Relaxed structures from a DFT study of Hf on Al's site next to a vacancy of O in LaAlO3 (R-3c)

They can include metastable forms and reference structures, such as a clean host or a free molecule. Learned potentials proposed many of the starting structures, and made any amorphous part.

A periodic cell (Al31HfLa32O95, charge -1, net moment 2 μB), relaxed in DD-r2SCAN (22.6% exact exchange):
159
Lattice="0 0 -13.0462 0 -12.3347 4.3487 -10.6821 6.1673 4.3487" pbc="T T T"
Al -5.339 3.082 -10.871
La -2.673 -4.62 -9.778
O -0.169 -4.633 -9.793
O -1.306 -2.213 -9.76
La -5.331 0.001 -9.778
O -2.807 0.01 -9.812
La -0.064 -0.045 -9.803
Al -2.669 -7.712 -8.696
Al -5.33 -3.076 -8.68
Al -0.002 -3.102 -8.705
Al -8.009 1.54 -8.694
O -1.405 -8.632 -7.663
O -9.41 5.207 -7.699
O -4.057 -8.365 -7.591
La -5.335 -6.165 -7.602
O -2.498 -6.19 -7.575
O -4.038 -3.996 -7.648
O -1.378 -3.763 -7.593
O -5.15 -1.563 -7.561
La -8.008 -1.542 -7.598
La -2.644 -1.536 -7.595
O -6.723 0.616 -7.648
O -1.405 0.651 -7.629
O -9.395 0.886 -7.589
O -4.057 0.871 -7.606
O -7.829 3.047 -7.589
O -6.696 -3.738 -7.545
Al -0.037 -9.224 -6.547
Al -8.007 -4.624 -6.501
Al -2.666 -4.622 -6.519
Al -10.679 -0.003 -6.523
Al -5.331 -0.004 -6.521
Al -8.023 4.582 -6.548
O -1.308 -10.109 -5.456
O -5.492 -7.697 -5.457
O -0.21 -7.644 -5.488
O -3.959 -5.502 -5.454
O -2.84 -3.055 -5.465
O -1.28 -0.868 -5.457
O -5.495 1.557 -5.475
O -9.316 3.699 -5.48
O -3.964 -9.895 -5.402
La -2.685 -7.703 -5.436
O -6.633 -5.271 -5.388
O -1.294 -5.224 -5.381
O -8.168 -3.071 -5.445
La -5.343 -3.084 -5.428
La 0 -3.058 -5.441
O -6.619 -0.877 -5.441
O -9.281 -0.627 -5.421
O -3.95 -0.619 -5.385
La -8.003 1.533 -5.437
Al -2.674 -10.788 -4.353
Al -0.01 -6.149 -4.351
Al -2.665 -1.537 -4.351
Al -5.344 -6.17 -4.345
Al -8.019 -1.542 -4.347
Al -5.327 3.067 -4.345
La -5.327 -9.253 -3.255
O -4.06 -7.068 -3.294
O -6.721 -6.855 -3.257
O -5.174 -4.638 -3.255
La -2.673 -4.622 -3.261
O -1.383 -2.459 -3.313
O -6.736 -2.444 -3.29
O -9.442 -2.18 -3.297
La -10.679 0.007 -3.261
La -5.34 0 -3.26
O -4.031 2.145 -3.319
O -9.376 2.185 -3.3
O -2.55 -9.257 -3.239
La -0.058 -9.224 -3.249
O -1.406 -6.802 -3.241
O -10.533 -4.655 -3.243
La -8.012 -4.627 -3.24
O -4.057 -2.203 -3.241
O -7.864 -0.025 -3.235
O -2.492 -0.027 -3.232
O -6.685 2.352 -3.24
O -10.561 4.583 -3.247
La -8.019 4.564 -3.231
Al -2.685 -7.7 -2.169
Al -5.342 -3.089 -2.17
Al 0 -3.082 -2.179
Al -8.005 1.526 -2.17
Al -2.664 1.536 -2.18
O -8.213 -6.231 -1.215
La -2.647 -10.804 -1.094
O -0.143 -10.784 -1.087
O -3.959 -8.583 -1.098
O -1.294 -8.35 -1.054
La -5.356 -6.165 -1.077
O -2.834 -6.155 -1.101
La -0.004 -6.166 -1.09
O -6.59 -3.977 -1.13
O -1.286 -3.961 -1.103
O -9.334 -3.584 -1.14
La -8.006 -1.528 -1.077
O -5.503 -1.529 -1.089
La -2.673 -1.543 -1.091
O -0.177 -1.519 -1.143
O -9.304 0.676 -1.106
O -3.957 0.657 -1.107
O -8.148 3.087 -1.106
La -5.339 3.069 -1.08
O -6.631 -8.36 -1.033
O -3.947 -3.725 -1.05
O -6.632 0.89 -1.04
Al -2.668 -4.634 0.003
Al -5.34 0.002 0.012
Al -0.005 -0.009 -0.016
Al -8 4.616 0.011
Hf -8.252 -4.728 0.198
O -1.367 -5.531 1.045
O -9.399 -0.881 1.048
O -1.374 -9.915 1.103
O -5.145 -7.776 1.148
La -2.661 -7.715 1.087
O -6.604 -5.607 1.08
O -4.016 -5.313 1.125
La -5.326 -3.1 1.089
O -2.523 -3.109 1.107
La -0.009 -3.1 1.078
O -7.751 -2.958 1.147
O -4.06 -0.907 1.058
O -1.413 -0.688 1.059
O -10.519 1.532 1.118
La -8.016 1.545 1.091
O -5.157 1.545 1.094
La -2.667 1.535 1.08
O -6.728 3.713 1.068
O -9.386 3.95 1.106
La -10.675 6.162 1.063
O -6.711 -0.594 1.15
Al -10.607 -6.129 2.114
Al -5.306 -6.197 2.209
Al -2.682 -1.554 2.166
Al -8.005 -1.499 2.209
O -2.843 -9.238 3.231
O -1.281 -7.056 3.246
O -3.961 -2.412 3.248
O -6.623 2.195 3.245
O -1.288 -11.418 3.296
O -6.603 -7.062 3.286
O -9.306 -6.844 3.317
O -3.942 -6.798 3.321
La -8.018 -4.625 3.332
O -5.485 -4.606 3.26
O -9.299 -2.396 3.26
O -8.193 0.033 3.253
O -9.3 2.461 3.31
O -6.623 -2.139 3.359
Al -10.674 -3.077 4.35
O -9.383 -3.977 5.414
O -7.855 -6.182 5.468
O -10.526 -1.555 5.457
La -8.012 -7.707 7.61
O -9.3 -5.502 7.594
La -10.679 -3.089 7.61

A periodic cell (Al31HfLa32O95, charge +1), relaxed in r2SCAN:
159
Lattice="0 0 -13.1111 0 -12.3986 4.3704 -10.7375 6.1993 4.3704" pbc="T T T"
La -0.095 -0.033 -9.864
La -2.678 -4.65 -9.823
O -0.168 -4.667 -9.824
O -1.281 -2.211 -9.834
La -5.364 0.009 -9.822
O -2.82 -0.002 -9.838
Al 0 -3.114 -8.751
Al -5.364 -3.095 -8.729
Al -8.051 1.55 -8.74
O -1.429 -8.671 -7.677
La -0.007 -6.194 -7.654
O -4.09 -4.015 -7.661
O -6.779 0.623 -7.658
O -1.391 0.663 -7.664
O -4.089 0.895 -7.651
La -5.362 3.086 -7.652
O -9.476 5.249 -7.692
La -5.36 -6.202 -7.64
O -2.516 -6.207 -7.634
O -6.778 -3.746 -7.63
O -1.407 -3.742 -7.641
O -5.19 -1.563 -7.618
La -8.054 -1.542 -7.637
La -2.679 -1.549 -7.639
O -9.47 0.908 -7.642
O -7.872 3.08 -7.648
Al -0.043 -9.277 -6.578
Al -8.052 -4.65 -6.551
Al -2.682 -4.646 -6.554
Al -5.36 -0.003 -6.552
Al -8.066 4.602 -6.578
O -1.301 -10.187 -5.481
O -3.966 -9.946 -5.456
O -5.525 -7.747 -5.459
La -2.699 -7.745 -5.472
O -0.194 -7.713 -5.492
O -3.956 -5.556 -5.471
O -9.32 -5.55 -5.462
O -8.209 -3.104 -5.459
La -5.36 -3.096 -5.465
O -2.848 -3.083 -5.478
La -0.004 -3.099 -5.458
O -6.632 -0.904 -5.452
O -1.257 -0.895 -5.473
O -9.314 -0.642 -5.462
La -8.048 1.532 -5.471
O -5.52 1.556 -5.482
O -9.332 3.687 -5.493
O -6.647 -5.291 -5.448
O -1.276 -5.262 -5.439
O -3.942 -0.622 -5.448
Al -2.689 -10.842 -4.378
Al -5.368 -6.198 -4.369
Al -0.01 -6.192 -4.37
Al -8.056 -1.553 -4.367
Al -2.679 -1.545 -4.374
Al -5.359 3.088 -4.368
La -8.058 -4.654 -3.365
O -2.549 -9.299 -3.272
O -4.104 -7.105 -3.274
O -6.789 -6.835 -3.261
O -1.419 -6.85 -3.274
O -10.578 -4.664 -3.27
O -5.192 -4.648 -3.291
La -2.678 -4.644 -3.286
O -6.794 -2.47 -3.276
O -1.415 -2.471 -3.299
O -9.482 -2.192 -3.284
O -4.099 -2.183 -3.281
O -7.907 -0.014 -3.26
La -5.362 0.003 -3.285
O -2.509 -0.013 -3.268
La 0.001 -0.005 -3.28
O -9.456 2.201 -3.281
O -4.084 2.163 -3.307
O -6.767 2.419 -3.272
O -10.58 4.656 -3.298
La -0.073 -9.253 -3.245
La -8.068 4.552 -3.248
Al -2.686 -7.748 -2.185
Al -5.342 -3.093 -2.203
Al -0.001 -3.098 -2.189
Al -8.052 1.544 -2.183
Al -2.681 1.543 -2.191
La -2.676 -10.851 -1.09
O -0.12 -10.838 -1.115
O -3.955 -8.64 -1.093
O -6.637 -8.391 -1.073
O -1.272 -8.397 -1.091
O -8.293 -6.297 -1.131
La -5.299 -6.257 -1.117
O -2.83 -6.198 -1.098
La -0.004 -6.189 -1.085
O -6.567 -4.024 -1.131
O -1.262 -3.999 -1.086
O -9.415 -3.676 -1.095
O -3.932 -3.731 -1.097
O -5.534 -1.555 -1.087
La -8.054 -1.464 -1.114
La -2.678 -1.548 -1.105
O -0.169 -1.534 -1.127
O -3.96 0.641 -1.102
O -9.33 0.656 -1.096
O -6.654 0.888 -1.08
O -8.196 3.098 -1.099
La -5.363 3.084 -1.084
Hf -8.092 -4.678 0.035
Al -2.684 -4.649 -0.001
Al -5.372 -0.002 0.003
Al -0.004 -0.007 -0.009
Al -8.04 4.642 0.007
O -1.405 -9.955 1.085
O -5.183 -7.787 1.123
La -2.672 -7.758 1.103
O -1.42 -5.557 1.09
O -4.115 -5.3 1.083
La -5.293 -3.067 1.129
O -2.554 -3.107 1.101
La -0.008 -3.114 1.083
O -9.471 -0.91 1.077
O -4.098 -0.904 1.09
O -1.423 -0.659 1.084
O -6.782 -0.634 1.11
O -10.579 1.544 1.107
La -8.055 1.556 1.105
O -5.21 1.55 1.088
La -2.697 1.55 1.08
O -6.797 3.729 1.109
O -9.471 4.003 1.081
O -6.763 -5.666 1.166
O -7.883 -3.05 1.193
Al -10.721 -6.194 2.173
Al -5.342 -6.231 2.221
Al -0.003 -6.202 2.189
Al -2.688 -1.554 2.183
Al -8.054 -1.511 2.223
Al -5.373 3.097 2.188
O -1.272 -11.481 3.288
O -2.85 -9.295 3.258
La -0.008 -9.297 3.274
O -6.599 -7.132 3.326
O -1.266 -7.112 3.277
O -9.301 -6.842 3.262
O -3.931 -6.826 3.295
O -5.525 -4.638 3.275
O -9.324 -2.426 3.302
O -3.959 -2.447 3.273
O -6.632 -2.154 3.327
O -8.224 0.025 3.274
O -6.635 2.186 3.278
O -9.322 2.476 3.29
La -8.053 4.64 3.274
La -8.058 -4.647 3.373
Al -2.684 -7.749 4.368
Al -10.731 -3.091 4.375
O -4.105 -8.393 5.463
O -7.904 -6.201 5.47
O -9.462 -4.007 5.462
O -10.592 -1.552 5.475

A periodic cell (Al31HfLa32O95, net moment 1 μB), relaxed in r2SCAN:
159
Lattice="0 0 -13.1111 0 -12.3986 4.3704 -10.7375 6.1993 4.3704" pbc="T T T"
La -0.055 -0.05 -9.863
O -0.177 -4.668 -9.83
La -2.688 -4.646 -9.826
O -1.29 -2.219 -9.829
La -5.357 0.011 -9.823
O -2.823 -0.003 -9.839
Al -0.008 -3.124 -8.752
Al -5.36 -3.091 -8.725
O -1.413 -8.673 -7.692
O -4.082 -4.019 -7.668
O -6.77 0.619 -7.669
O -1.391 0.662 -7.666
La -5.358 3.09 -7.651
O -9.47 5.232 -7.717
O -4.092 -8.384 -7.638
La -5.364 -6.199 -7.644
O -2.506 -6.212 -7.632
La -0.002 -6.202 -7.646
O -1.406 -3.76 -7.639
O -6.763 -3.736 -7.604
O -5.174 -1.563 -7.611
La -8.049 -1.543 -7.635
La -2.666 -1.545 -7.64
O -9.465 0.909 -7.627
O -4.079 0.892 -7.64
O -7.869 3.068 -7.643
Al -0.045 -9.282 -6.568
Al -2.682 -4.648 -6.554
Al -5.357 -0.005 -6.551
Al -8.059 4.601 -6.59
Al -8.051 -4.647 -6.541
O -1.324 -10.181 -5.496
O -5.521 -7.746 -5.478
La -2.698 -7.749 -5.468
O -0.209 -7.705 -5.494
O -3.961 -5.553 -5.477
O -8.217 -3.101 -5.453
La -5.364 -3.098 -5.46
O -2.855 -3.08 -5.48
La -0.007 -3.091 -5.464
O -6.643 -0.904 -5.464
O -1.264 -0.891 -5.479
La -8.048 1.529 -5.47
La -2.675 1.543 -5.462
O -5.528 1.553 -5.483
O -9.343 3.704 -5.496
O -3.978 -9.948 -5.442
O -6.651 -5.293 -5.439
O -1.285 -5.258 -5.428
O -9.327 -0.645 -5.444
O -3.952 -0.621 -5.43
Al -2.684 -10.845 -4.378
Al -5.366 -6.205 -4.376
Al -0.009 -6.188 -4.37
Al -8.055 -1.559 -4.358
Al -2.68 -1.545 -4.372
Al -5.362 3.087 -4.37
O -2.551 -9.301 -3.265
O -4.096 -7.108 -3.289
O -6.769 -6.875 -3.294
O -1.414 -6.841 -3.258
O -10.568 -4.673 -3.261
La -8.044 -4.668 -3.306
O -5.194 -4.657 -3.286
La -2.685 -4.647 -3.282
O -6.779 -2.468 -3.285
O -1.412 -2.474 -3.31
O -9.468 -2.201 -3.259
O -4.094 -2.187 -3.265
O -7.896 -0.016 -3.263
La -5.366 0.001 -3.278
O -2.498 -0.012 -3.265
O -9.449 2.19 -3.3
O -4.077 2.165 -3.315
O -6.758 2.409 -3.268
O -10.603 4.62 -3.28
La -8.086 4.553 -3.27
La -0.066 -9.261 -3.227
Al -2.696 -7.743 -2.18
Al -5.36 -3.101 -2.188
Al -0.004 -3.095 -2.193
Al -8.052 1.536 -2.183
Al -2.68 1.546 -2.189
O -8.235 -6.27 -1.213
O -0.144 -10.842 -1.095
O -3.965 -8.645 -1.099
O -6.646 -8.401 -1.071
O -1.284 -8.39 -1.073
La -5.356 -6.228 -1.109
O -2.853 -6.194 -1.099
La -0.007 -6.19 -1.089
O -6.599 -4.03 -1.135
O -1.275 -4 -1.096
O -9.452 -3.676 -1.055
O -3.946 -3.731 -1.086
La -8.047 -1.502 -1.083
O -5.544 -1.548 -1.074
La -2.682 -1.547 -1.102
O -0.181 -1.532 -1.138
O -3.964 0.637 -1.116
O -9.339 0.656 -1.108
O -6.656 0.896 -1.071
O -8.205 3.1 -1.108
La -5.367 3.087 -1.086
Al -2.694 -4.654 -0.002
Al -5.366 0.014 0.01
Al -0.002 -0.01 -0.013
Hf -8.191 -4.703 0.13
O -1.398 -9.945 1.104
O -5.188 -7.787 1.122
La -2.683 -7.757 1.097
O -1.418 -5.564 1.077
O -4.119 -5.306 1.089
La -5.318 -3.073 1.107
O -2.544 -3.114 1.102
La -0.012 -3.115 1.08
O -7.754 -2.936 1.107
O -9.458 -0.891 1.068
O -4.086 -0.899 1.082
O -1.42 -0.67 1.075
O -10.576 1.548 1.108
La -2.684 1.546 1.086
La -8.06 1.563 1.1
O -5.175 1.574 1.075
O -6.792 3.728 1.098
O -9.466 4.003 1.084
O -6.778 -5.665 1.185
O -6.756 -0.553 1.159
Al -10.7 -6.184 2.151
Al -5.35 -6.229 2.224
Al -0.005 -6.205 2.189
Al -2.688 -1.556 2.181
Al -8.04 -1.495 2.215
Al -5.368 3.1 2.183
O -1.277 -11.474 3.3
O -2.863 -9.296 3.261
La 0.001 -9.302 3.279
O -6.598 -7.134 3.329
O -1.273 -7.117 3.263
O -9.311 -6.845 3.27
O -3.937 -6.825 3.299
O -5.524 -4.636 3.284
O -9.33 -2.437 3.265
O -3.964 -2.442 3.27
O -8.247 0.023 3.288
O -6.645 2.185 3.263
O -9.333 2.479 3.3
La -8.05 4.646 3.27
La -8.059 -4.625 3.361
O -6.642 -2.143 3.352
Al -8.041 -7.752 4.371
Al -2.682 -7.751 4.367
Al -10.732 -3.089 4.377
Al -8.053 1.549 4.372
La -10.732 -6.201 5.449
O -7.901 -6.2 5.475
O -9.453 -3.997 5.457
O -10.573 -1.548 5.466
O -9.329 -5.55 7.64

A periodic cell (Al31HfLa32O95, charge -1, net moment 2 μB), relaxed in r2SCAN:
159
Lattice="0 0 -13.1111 0 -12.3986 4.3704 -10.7375 6.1993 4.3704" pbc="T T T"
Al -5.367 3.097 -10.924
O -2.829 0.006 -9.853
La -0.067 -0.045 -9.853
O -0.18 -4.664 -9.833
La -2.687 -4.643 -9.827
O -1.304 -2.221 -9.817
La -5.359 0.001 -9.826
Al -5.358 -3.093 -8.724
Al -0.003 -3.12 -8.749
Al -8.05 1.549 -8.737
O -1.426 -8.684 -7.691
O -4.072 -4.024 -7.676
O -6.771 0.611 -7.675
O -1.418 0.65 -7.658
O -9.467 5.23 -7.727
O -4.092 -8.39 -7.633
La -5.363 -6.197 -7.64
O -2.502 -6.217 -7.62
O -1.397 -3.765 -7.632
O -6.747 -3.743 -7.591
La -8.05 -1.551 -7.638
O -5.169 -1.567 -7.606
La -2.658 -1.544 -7.634
O -9.457 0.91 -7.63
O -4.09 0.891 -7.648
O -7.858 3.07 -7.635
Al -0.038 -9.272 -6.581
Al -2.68 -4.646 -6.551
Al -5.358 -0.004 -6.553
Al -8.064 4.605 -6.58
Al -8.049 -4.649 -6.535
O -1.303 -10.176 -5.481
La -8.054 -7.746 -5.462
O -5.531 -7.743 -5.474
La -2.698 -7.744 -5.464
O -0.216 -7.689 -5.511
O -3.967 -5.549 -5.478
O -8.217 -3.092 -5.466
La -5.371 -3.1 -5.456
O -2.864 -3.075 -5.485
O -6.64 -0.899 -5.463
O -1.274 -0.888 -5.482
O -9.315 -0.624 -5.459
La -8.045 1.54 -5.465
O -5.532 1.561 -5.495
O -9.354 3.698 -5.509
O -3.972 -9.939 -5.44
O -6.655 -5.291 -5.425
O -1.29 -5.245 -5.416
O -3.957 -0.614 -5.422
Al -2.687 -10.843 -4.376
Al -5.372 -6.201 -4.365
Al -0.009 -6.182 -4.372
Al -8.06 -1.551 -4.369
Al -2.679 -1.545 -4.372
Al -5.355 3.084 -4.367
La -5.353 -9.3 -3.271
O -2.557 -9.302 -3.261
La -0.055 -9.274 -3.266
O -4.094 -7.11 -3.298
O -6.77 -6.867 -3.271
O -1.422 -6.828 -3.261
O -10.578 -4.672 -3.267
La -8.055 -4.651 -3.258
O -5.192 -4.655 -3.28
La -2.686 -4.647 -3.278
O -6.785 -2.465 -3.294
O -1.403 -2.479 -3.32
O -9.504 -2.175 -3.318
O -4.091 -2.195 -3.26
La -10.736 0.008 -3.277
O -7.896 -0.02 -3.258
La -5.369 0.001 -3.277
O -2.495 -0.022 -3.255
O -9.438 2.19 -3.307
O -4.065 2.15 -3.326
O -6.735 2.385 -3.259
O -10.607 4.612 -3.272
La -8.061 4.586 -3.25
Al -2.699 -7.741 -2.18
Al -5.369 -3.104 -2.182
Al -0.001 -3.098 -2.189
Al -8.047 1.535 -2.181
Al -2.678 1.543 -2.191
O -8.271 -6.273 -1.198
O -9.37 -3.604 -1.156
La -2.66 -10.858 -1.099
O -0.147 -10.845 -1.09
O -3.967 -8.644 -1.099
O -1.29 -8.387 -1.067
La -5.382 -6.198 -1.079
O -2.855 -6.192 -1.1
La -0.005 -6.199 -1.096
O -6.61 -4.018 -1.131
O -1.279 -3.998 -1.103
O -3.954 -3.735 -1.067
La -2.687 -1.551 -1.097
La -8.048 -1.533 -1.083
O -5.541 -1.544 -1.086
O -0.187 -1.531 -1.141
O -3.966 0.643 -1.111
O -9.342 0.665 -1.109
O -6.655 0.9 -1.056
La -10.736 3.125 -1.098
O -8.198 3.098 -1.104
La -5.367 3.084 -1.085
O -6.653 -8.395 -1.049
Al -2.682 -4.658 0.002
Al -5.368 0.002 0.012
Al -0.004 -0.008 -0.016
Al -8.041 4.639 0.012
Hf -8.287 -4.744 0.189
O -1.393 -9.951 1.105
O -5.166 -7.807 1.145
La -2.675 -7.755 1.093
O -6.666 -5.641 1.108
O -1.389 -5.567 1.062
O -4.056 -5.322 1.122
La -5.354 -3.113 1.095
O -2.529 -3.119 1.105
La -0.009 -3.115 1.084
O -7.791 -2.969 1.141
O -9.457 -0.889 1.062
O -4.091 -0.917 1.072
O -1.427 -0.674 1.067
O -10.567 1.544 1.117
La -2.682 1.543 1.085
La -8.059 1.553 1.097
O -5.175 1.559 1.09
O -6.777 3.723 1.087
O -9.449 3.987 1.108
La -10.729 6.194 1.068
O -6.756 -0.582 1.155
Al -10.665 -6.165 2.127
Al -5.334 -6.228 2.221
Al -2.696 -1.562 2.177
Al -8.048 -1.506 2.219
O -1.284 -11.471 3.305
O -2.867 -9.291 3.254
O -6.619 -7.116 3.313
O -1.274 -7.112 3.265
O -9.339 -6.873 3.322
O -3.946 -6.825 3.325
La -8.058 -4.652 3.346
O -5.518 -4.635 3.282
O -9.335 -2.423 3.278
O -3.971 -2.44 3.267
O -8.244 0.028 3.277
O -6.644 2.187 3.264
O -9.335 2.482 3.316
O -6.646 -2.144 3.362
Al -2.683 -7.752 4.371
Al -10.728 -3.093 4.371
O -9.444 -4.004 5.45
O -7.89 -6.211 5.49
O -10.572 -1.557 5.476
Al -10.735 -0.003 6.556
O -9.337 -5.546 7.635
La -10.734 -3.105 7.647
